DFT results

crystal; space group; method; calculated E_g [eV]
Mg2CdZnTe4; Cm; GW (G0W0@PBEsol); 2.3